Calculated properties

compound  space group  system  theory  remark  result  measured
Al5P3Sb2  I-4m2  -  vdW-DF-C09  -  orientationally averaged effective hole mass (harmonic average) 0.258 mₑ  -
VTa5  Cmmm  +2.25% biaxial strain in the (010) plane  SevenNet-l3i5 (machine-learned potential)  -  average volume per atom 17.8 Å³ per atom  -
AgAuZnLa  R3m  -  DFT (r2SCAN)  -  density of states N(E) averaged over approximately EF ± 0.2 eV 0.679 states/eV per atom; average Fermi velocity 4.761 10⁵ m/s; Drude ħω_p (rms average over x, y and z) 4.875 eV; bare in-plane plasma frequency ωp,ab 5.566 eV; c-axis Drude plasma frequency 3.059 eV; orientation-averaged ρλ product 12.06 10⁻¹⁶ Ω m²  -
IrRuTiMg  F-43m  +2% biaxial strain in the (111) plane, other dimensions held  OFR2  -  density of states N(E) averaged over approximately EF ± 0.2 eV 0.710 states/eV per atom; average Fermi velocity 4.391 10⁵ m/s; elastic strain energy 14.82 meV/atom; mean in-plane normal stress in the tension-positive convention 8.338 GPa  -
In2CS  I-42d  -  WC  -  average volume per atom 20.3 Å³ per atom  -
SnLaO  P4/nmm  -  GAM  -  computed band gap 0.00 eV  -
Al7As2Sb5  R3m  -  hybrid DFT (HSE06)  -  average volume per atom 27.5 Å³ per atom  -
GaAlPSb  Cc  -  DFT-LDA  -  B0 71 GPa  -
PbIn2CdO6  R3  -  SCAN+rVV10  -  average volume per atom 13.2 Å³ per atom  -
Ga2Sb  P63/mmc  +1.2% uniaxial strain along [0001]  DFT (r2SCAN)  -  average volume per atom 22.1 Å³ per atom  -
CaGaAsO  P63mc  -  MS-PBEl  -  orientationally averaged effective hole mass (harmonic average) 0.207 mₑ  -
AlRuBi2O6  R-3  -  MACE-MPA-0 (machine-learned potential)  -  Voigt–Reuss–Hill shear modulus 46.91 GPa; E_Hill 123.7 GPa; elastic modulus C11 202.8 GPa; elastic modulus C12 125.5 GPa; elastic modulus C13 58.76 GPa; elastic modulus C33 157.9 GPa  -
zinc orthosilicate  I-42m  at 12 GPa  hybrid DFT (HSE06)  -  computed min. direct gap 5.534 eV  Zn2SiO4 (willemite, R-3) at ambient pressure: band gap = 5.4 eV
Sn3Pt2S8Se2  P3m1  -1.5% uniaxial strain along [11-20], other dimensions held  rVV10  doubtful: the gap is so narrow that the bands may be crossed or inverted  computed band gap 0.10 eV  -
SnAgCuBeTe4  I-4  -  DFT (r2SCAN)  doubtful: the gap is so narrow that the bands may be inverted  orientationally averaged effective hole mass (harmonic average) 0.174 mₑ  -
Ru3WMo4  I4/mmm  -  DFT (PBEsol)  -  ΔHf 0.25 eV atom⁻¹  -
Pb3Ge5  Amm2  +2.25% biaxial strain in the (010) plane  DFT (PBEsol)  without LO-TO splitting  ω_max(Γ) 239 cm⁻¹  -
InAgSc2  Fm-3m  -  DFT (r2SCAN)  -  crystallographic density Dx 6.098 g cm⁻³; average nearest-neighbor distance ⟨dNN⟩ 3.024 Å; a-axis length 6.983 Å; average distance from the Ag site to its 8 nearest neighbors 3.024 Å  -
Al3Cu2Ta3  P3m1  -  DFT (r2SCAN)  doubtful  phonon resistivity ρph perpendicular to c at room temperature 87.48 μΩ-cm; ρph(300 K) along c 113.2 μΩ-cm; EPC constant λ 0.649; electron mean free path at room temperature 7.553 nm  -
CaC2-type barium dioxide  -  -4.5% biaxial strain in the (110) plane  DFT (PBEsol)  -  elastic strain energy 43.55 meV/atom; mean in-plane normal stress in the tension-positive convention -10.64 GPa  -
As2SSe2  C2/m  -  HSE06+D3(BJ)  -  average volume per atom 21.8 Å³ per atom  -
AlBNP  P3m1  -1% uniaxial strain along [1-100]  DFT (PBEsol)  -  lowest optical-branch frequency at the BZ center (negative for an imaginary mode) 177.5 cm⁻¹; average lattice thermal conductivity at room temperature 201.4 W m-1 K-1; basal-plane (⊥ c) lattice thermal conductivity at room temperature 239.9 W m-1 K-1; lattice thermal conductivity κL along c at room temperature 124.4 W m-1 K-1; average lattice thermal conductivity of the isotopically pure crystal at room temperature 205.9 W m-1 K-1  -
Al2Ga2InAs5  I-4m2  +3% uniaxial strain along [110], other dimensions held  SevenNet-0 (machine-learned potential)  -  elastic strain energy 5.421 meV/atom; uniaxial stress (tension positive) 2.302 GPa  -
Ga3IrLa  I4mm  -  DFT (PBEsol)  -  average volume per atom 19.4 Å³ per atom  -
GaLiAg2F6  Fm-3m  -  DFT (PBEsol)  -  Voigt–Reuss–Hill shear modulus 27.50 GPa; E_Hill 73.17 GPa; elastic modulus C11 104.3 GPa; elastic modulus C12 55.55 GPa; elastic modulus C44 29.81 GPa  -
V2HfBaO8  P-3m1  -  BEEF-vdW  -  me* 1.29 mₑ  -
Y2Se2Te  Immm  -  DFT (PBEsol)  without LO-TO splitting  ω_max(Γ) 198 cm⁻¹  -
Rb2HOBr  P21/m  -  DFT (PBEsol)  without LO-TO splitting  ω_max(Γ) 3640 cm⁻¹  -
InMgRh2  P4/mmm  -  DFT (PBEsol)  -  ΔHf -0.48 eV atom⁻¹  -
1T-PtS2  P-3m1  -  HSEsol  -  computed band gap 1.09 eV  band gap = 0.95 eV
Mo4CaBaO8  Amm2  +3.6% uniaxial strain along [001]  PET-OMat-S (machine-learned potential)  doubtful: it relaxed to a cell whose proportions differ from the given one's by over 8%; without LO-TO splitting  ω_max(Γ) 579 cm⁻¹  -
Zn3Hg2S2Te3  Imm2  -  PET-MAD-S 1.6 (machine-learned potential)  -  ΔHf -0.50 eV atom⁻¹  -